Computed values

amorphous Ga-Zn mixed oxide with a molar Ga-to-Zn ratio of 1:1, O atom (bonded to 2 Ga and 1 Zn; 3.58 Å from the defect) at an O vacancy (charge 0; the missing O was bonded to 1 Ga and 3 Zn; nearest metals Zn at 1.6 Å, Zn at 1.6 Å, Zn at 1.9 Å, Ga at 2.2 Å and Ga at 3.2 Å) / r2SCAN (remark: such values missed their lab check; a learned potential made the glass) / ¹⁷O quadrupolar coupling constant C_Q: 4.23 MHz / ηQ: 0.62
amorphous Ga-Zn oxide (Ga:Zn = 2:1), O atom (bonded to 2 Ga and 1 Zn; 3.45 Å from the defect) at an O vacancy (charge 0; the missing O was bonded to 2 Ga and 1 Zn; nearest metals Ga at 1.4 Å, Zn at 1.7 Å, Ga at 1.8 Å, Zn at 3.3 Å and Ga at 3.5 Å) / HSE06 on r2SCAN geometries (remark: such values missed their lab check; a learned potential made the glass) / ¹⁷O quadrupolar coupling constant C_Q: 5.68 MHz
amorphous In-Ga oxide (In:Ga = 1:1), O atom (bonded to 2 In and 1 Ga; 3.78 Å from the defect) at an O vacancy (charge +2; the missing O was bonded to 3 In and 1 Ga; nearest metals In at 2.3 Å, Ga at 2.4 Å, In at 2.6 Å, In at 2.8 Å and In at 3.8 Å) / HSE06 on r2SCAN geometries (remark: such values missed their lab check; a learned potential made the glass) / ¹⁷O quadrupolar coupling constant C_Q: 5.54 MHz
amorphous In-Ga mixed oxide with a molar In-to-Ga ratio of 1:5, O atom (bonded to 2 In and 2 Ga at 1.84 to 2.52 Å), defect-free, quenched sample 3 / r2SCAN with semicore states (remark: such values missed their lab check; a learned potential made the glass) / ¹⁷O quadrupolar coupling constant C_Q: 3.47 MHz
amorphous Ga-Zn oxide (Ga:Zn = 1:5), O atom (bonded to 4 Zn at 1.95 to 2.01 Å), defect-free, quenched sample 3 / r2SCAN with semicore states (remark: such values missed their lab check; a learned potential made the glass) / ¹⁷O quadrupolar coupling constant C_Q: -2.57 MHz
amorphous In-Zn mixed oxide with a molar In-to-Zn ratio of 1:1, O atom (bonded to 3 In; 2.84 Å from the defect) at an O vacancy holding two H (charge 0; as two H on metals; the missing O was bonded to 3 In and 1 Zn; nearest metals Zn at 1.9 Å, In at 2.1 Å, In at 2.2 Å, In at 2.8 Å and In at 3.0 Å) / r2SCAN (remark: such values missed their lab check; a learned potential made the glass) / ¹⁷O quadrupolar coupling constant C_Q: 3.64 MHz / ηQ: 0.58
amorphous InGaZnO_x (In/Ga/Zn molar ratio 2/3/1), O atom (bonded to 3 In, 1 Ga and 1 Zn; to 1 In, 1 Ga and 1 Zn without the defect; 2.62 Å from the defect) at an O vacancy with one H 4.2 Å away (charge -1; as H on metal; the missing O was bonded to 2 In and 2 Ga; the metals nearest to the vacant site are In at 1.6 Å, Zn at 1.8 Å, Ga at 1.9 Å, Ga at 3.1 Å and Ga at 3.6 Å) / HSE06 on r2SCAN geometries (remark: such values missed their lab check; a learned potential made the glass; it may ionize in a larger cell; metals trap two of the electrons, and in HSE06 such forms are almost never as stable as charge +1) / ¹⁷O quadrupolar coupling constant C_Q: 3.13 MHz
amorphous InGaZnO_x (In/Ga/Zn molar ratio 3/2/1), O atom (bonded to 2 In and 1 Ga; 2.75 Å from the defect) at interstitial H (charge -1; as a hydroxyl; nearest metals In at 2.6 Å, Zn at 2.6 Å, In at 2.7 Å, Ga at 2.8 Å and Ga at 3.0 Å) / LAK on r2SCAN geometries (remark: such values missed their lab check; a learned potential made the glass; it may ionize in a larger cell; metals trap two of the electrons, and in HSE06 such forms are almost never as stable as charge +1) / ¹⁷O quadrupolar coupling constant C_Q: 5.40 MHz
amorphous In-Zn mixed oxide with a molar In-to-Zn ratio of 2:1, O atom (bonded to 4 In at 2.08 to 2.33 Å), defect-free, quenched sample 4 / LAK on r2SCAN geometries (remark: such values missed their lab check; a learned potential made the glass) / ¹⁷O quadrupolar coupling constant C_Q: 1.65 MHz
amorphous In-Ga-Zn oxide (In:Ga:Zn = 1:4:1), O atom (bonded to 2 Ga and 1 Zn; 3.55 Å from the defect) at interstitial H (charge +1; as a hydroxyl; nearest metals Ga at 2.3 Å, Zn at 2.3 Å, Ga at 2.4 Å, Ga at 2.5 Å and In at 2.8 Å) / r2SCAN (remark: such values missed their lab check; a learned potential made the glass; the sign means little, as η is near 1) / ¹⁷O quadrupolar coupling constant C_Q: 5.76 MHz / ηQ: 0.94
amorphous InGaZnO_x (In/Ga/Zn molar ratio 1/1/2), O atom (bonded to 1 In, 1 Ga and 1 Zn; 3.04 Å from the defect) at an O vacancy (charge +2; the missing O was bonded to 2 In and 1 Ga; nearest metals In at 2.3 Å, In at 2.3 Å, Ga at 3.2 Å, Ga at 3.3 Å and Ga at 3.3 Å) / LAK on r2SCAN geometries (remark: such values missed their lab check; a learned potential made the glass; includes a lasting rearrangement of the glass) / ¹⁷O quadrupolar coupling constant C_Q: 4.79 MHz
amorphous In-Ga mixed oxide with a molar In-to-Ga ratio of 1:2, O atom (bonded to 2 In and 2 Ga; 3.71 Å from the defect) at an O vacancy holding one H (charge +1; as H on metal; the missing O was bonded to 1 In and 3 Ga; nearest metals Ga at 1.9 Å, Ga at 1.9 Å, Ga at 2.2 Å, In at 2.3 Å and Ga at 3.4 Å) / LAK on r2SCAN geometries (remark: such values missed their lab check; a learned potential made the glass) / ¹⁷O quadrupolar coupling constant C_Q: -2.45 MHz
amorphous InGaZnO_x (In/Ga/Zn molar ratio 1/2/1), O atom (bonded to 1 In, 1 Ga and 1 Zn; to 1 In and 2 Ga without the defect; 3.70 Å from the defect) at interstitial H (charge -1; as a hydroxyl; nearest metals Zn at 2.3 Å, Ga at 2.6 Å, In at 2.7 Å, In at 2.7 Å and In at 2.8 Å) / r2SCAN (remark: such values missed their lab check; a learned potential made the glass; metals trap two of the electrons, and in HSE06 such forms are almost never as stable as charge +1; includes a lasting rearrangement of the glass) / ¹⁷O quadrupolar coupling constant C_Q: 5.57 MHz / ηQ: 0.35
InGaZnO4 (amorphous), O atom (bonded to 3 In and 1 Zn; 2.67 Å from the defect) at an O vacancy with one H 2.4 Å away (charge -1; as H on metal; the missing O was bonded to 3 In and 1 Ga; the metals nearest to the vacant site are Ga at 1.4 Å, In at 1.9 Å, In at 2.1 Å, In at 2.5 Å and Ga at 3.4 Å) / r2SCAN (remark: such values missed their lab check; a learned potential made the glass; it may ionize in a larger cell; metals trap two of the electrons, and in HSE06 such forms are almost never as stable as charge +1) / ¹⁷O quadrupolar coupling constant C_Q: 1.60 MHz / ηQ: 0.63
amorphous In-Ga mixed oxide with a molar In-to-Ga ratio of 2:1, O atom (bonded to 2 In and 2 Ga at 1.87 to 2.33 Å), defect-free, quenched sample 4 / LAK on r2SCAN geometries (remark: such values missed their lab check; a learned potential made the glass) / ¹⁷O quadrupolar coupling constant C_Q: -2.55 MHz
amorphous Ga-Zn mixed oxide with a molar Ga-to-Zn ratio of 1:2, O atom (bonded to 1 Ga and 2 Zn at 1.81 to 1.93 Å), defect-free, quenched sample 5 / LAK on r2SCAN geometries (remark: such values missed their lab check; a learned potential made the glass) / ¹⁷O quadrupolar coupling constant C_Q: 3.76 MHz
amorphous InGaZnO_x (In/Ga/Zn molar ratio 10/1/1), O atom (bonded to 3 In; 3.84 Å from the defect) at an O vacancy holding one H (charge -1; as H on metal; the missing O was bonded to 3 In; nearest metals In at 1.8 Å, In at 2.2 Å, In at 2.2 Å, In at 2.9 Å and In at 3.6 Å) / r2SCAN (remark: such values missed their lab check; a learned potential made the glass; it may ionize in a larger cell; metals trap two of the electrons, and in HSE06 such forms are almost never as stable as charge +1) / ¹⁷O quadrupolar coupling constant C_Q: 5.67 MHz / ηQ: 0.40
amorphous InGaZnO_x (In/Ga/Zn molar ratio 5/1/3), O atom (bonded to 1 In, 1 Ga and 1 Zn at 1.82 to 2.17 Å) (the lower in coupling of 2 such), defect-free, quenched sample 6 / LAK on r2SCAN geometries (remark: such values missed their lab check; a learned potential made the glass) / ¹⁷O quadrupolar coupling constant C_Q: 5.12 MHz
amorphous Ga-Zn oxide (Ga:Zn = 5:1), O atom (bonded to 2 Ga and 1 Zn at 1.87 to 1.99 Å) (the lower in coupling of 2 such), defect-free, quenched sample 7 / LAK on r2SCAN geometries (remark: such values missed their lab check; a learned potential made the glass) / ¹⁷O quadrupolar coupling constant C_Q: -3.81 MHz
amorphous InGaZnO_x (In/Ga/Zn molar ratio 2/1/3), O atom (bonded to 2 In and 1 Zn; 3.79 Å from the defect) at interstitial H (charge -1; as a hydroxyl; nearest metals Zn at 2.4 Å, Zn at 2.5 Å, Ga at 2.5 Å, In at 2.8 Å and Ga at 3.0 Å) / HSE06 on r2SCAN geometries (remark: such values missed their lab check; a learned potential made the glass; metals trap two of the electrons, and in HSE06 such forms are almost never as stable as charge +1; includes a lasting rearrangement of the glass) / ¹⁷O quadrupolar coupling constant C_Q: 5.41 MHz
Ga2O3 (amorphous), O atom (bonded to 3 Ga; 1.91 Å from the defect) at interstitial H (charge +1; as a hydroxyl; nearest metals Ga at 2.5 Å, Ga at 2.5 Å, Ga at 2.6 Å, Ga at 2.8 Å and Ga at 2.8 Å) / LAK on r2SCAN geometries (remark: such values missed their lab check; a learned potential made the glass) / ¹⁷O quadrupolar coupling constant C_Q: 5.04 MHz
amorphous In-Zn mixed oxide with a molar In-to-Zn ratio of 1:5, O atom (bonded to 4 Zn at 2.01 to 2.11 Å), defect-free, quenched sample 6 / LAK on r2SCAN geometries (remark: such values missed their lab check; a learned potential made the glass) / ¹⁷O quadrupolar coupling constant C_Q: 2.55 MHz
amorphous In-Ga-Zn oxide (In:Ga:Zn = 1:3:2), O atom (bonded to 2 In and 2 Zn at 1.94 to 2.23 Å), defect-free, quenched sample 8 / LAK on r2SCAN geometries (remark: such values missed their lab check; a learned potential made the glass) / ¹⁷O quadrupolar coupling constant C_Q: -1.54 MHz
amorphous In-Ga-Zn oxide (In:Ga:Zn = 2:1:2), O atom (bonded to 2 In and 1 Ga; to 2 In, 1 Ga and 1 Zn without the defect; 3.37 Å from the defect) at interstitial H (charge -1; as H on metal; nearest metals In at 1.8 Å, In at 2.2 Å, Ga at 2.7 Å, Zn at 2.8 Å and Ga at 2.9 Å) / LAK on r2SCAN geometries (remark: such values missed their lab check; a learned potential made the glass; usually not the lowest form at this charge) / ¹⁷O quadrupolar coupling constant C_Q: 2.38 MHz
amorphous In-Ga oxide (In:Ga = 3:1), O atom (bonded to 2 In and 2 Ga; 2.77 Å from the defect) at an O vacancy holding one H (charge +1; as H on metal; the missing O was bonded to 3 In; nearest metals In at 2.2 Å, In at 2.5 Å, In at 2.6 Å, In at 2.8 Å and Ga at 3.0 Å) / LAK on r2SCAN geometries (remark: such values missed their lab check; a learned potential made the glass) / ¹⁷O quadrupolar coupling constant C_Q: 3.21 MHz
In2O3 (amorphous), O atom (bonded to 3 In; 3.86 Å from the defect) at an O vacancy with one H 3.3 Å away (charge -1; as H on metal; the missing O was bonded to 3 In; the metals nearest to the vacant site are In at 1.4 Å, In at 1.9 Å, In at 2.3 Å, In at 3.1 Å and In at 3.8 Å) / LAK on r2SCAN geometries (remark: such values missed their lab check; a learned potential made the glass; metals trap two of the electrons, and in HSE06 such forms are almost never as stable as charge +1) / ¹⁷O quadrupolar coupling constant C_Q: 3.62 MHz
amorphous In-Zn mixed oxide with a molar In-to-Zn ratio of 1:3, O atom (bonded to 2 In and 2 Zn; 2.86 Å from the defect) at an O vacancy holding one H (charge -1; as H on metal; the missing O was bonded to 2 In and 2 Zn; nearest metals Zn at 1.9 Å, In at 1.9 Å, Zn at 2.1 Å, In at 2.4 Å and Zn at 2.7 Å) / LAK on r2SCAN geometries (remark: such values missed their lab check; a learned potential made the glass; it may ionize in a larger cell; metals trap two of the electrons, and in HSE06 such forms are almost never as stable as charge +1) / ¹⁷O quadrupolar coupling constant C_Q: 2.04 MHz
amorphous InGaZnO_x (In/Ga/Zn molar ratio 4/2/3), O atom (bonded to 1 In and 2 Ga; to 3 In and 1 Ga without the defect; 2.78 Å from the defect) at an O vacancy with one H 2.8 Å away (charge -1; as H on metal; the missing O was bonded to 3 In; the metals nearest to the vacant site are In at 1.9 Å, In at 2.0 Å, In at 2.5 Å, In at 3.1 Å and In at 3.2 Å) / r2SCAN (remark: such values missed their lab check; a learned potential made the glass; metals trap two of the electrons, and in HSE06 such forms are almost never as stable as charge +1) / ¹⁷O quadrupolar coupling constant C_Q: 2.86 MHz / ηQ: 0.79